DFT results

r2SCAN+rVV10 run on orthorhombic CsSi₃P₂ (space group Amm2) finished: cell volume per atom = 27 Å^3/atom
HSE06+D3 run on monoclinic BiCuF₈ (space group P2₁/c) finished: cell volume per atom = 14 Å^3/atom
r2SCAN meta-GGA run on monoclinic BaNd₂Ir₂H₁₂Te (space group P2₁/m) finished: cell volume per atom = 13 Å^3/atom
r2SCAN meta-GGA run on monoclinic Lu₂CrO₆ (space group Pc) finished: cell volume per atom = 12 Å^3/atom
r2SCAN+rVV10 run on orthorhombic Rb₂LuScO₄ (space group Pmma) finished: cell volume per atom = 15 Å^3/atom
r2SCAN+rVV10 run on tetragonal CsLiSe (space group P4/nmm) finished: cell volume per atom = 28 Å^3/atom
r2SCAN meta-GGA run on RhSn11Ge4O31F (space group Fmm2) finished: cell volume per atom = 11 Å^3/atom
r2SCAN meta-GGA run on cubic Mg₃Co₈Ni₁₂B₆ (space group Fm3̄m) finished: cell volume per atom = 10 Å^3/atom
r2SCAN+rVV10 run on orthorhombic TaNi₅PoSe (space group Cmmm) finished: cell volume per atom = 16 Å^3/atom
r2SCAN meta-GGA run on rhombohedral OsIr (space group R3̄m) finished: cell volume per atom = 14 Å^3/atom
HSE06 hybrid DFT run on tetragonal LiZn₂InTe₄ (space group I4̄) finished: cell volume per atom = 31 Å^3/atom
r2SCAN meta-GGA run on triclinic ordered Sr₂Ca₃O₁₃P₃ (space group P1̄) finished: cell volume per atom = 13 Å^3/atom